* low-density a-InGaZnO4 (ρ = 5.53 g/cm³), O atom (bonded to 2 In, 1 Ga and 1 Zn; to 1 Ga and 2 Zn without the defect; 2.58 Å from the defect) at interstitial H (charge -1; as H on metal; nearest metals Ga at 1.7 Å, Zn at 1.8 Å, Zn at 2.1 Å, Zn at 3.3 Å and Ga at 3.7 Å): DFT (r2SCAN) (remark: such values missed their lab check; a learned potential made the glass; usually not the lowest form at this charge; includes a lasting rearrangement of the glass) ¹⁷O quadrupolar coupling constant C_Q 4.19 MHz, EFG asymmetry parameter η 0.50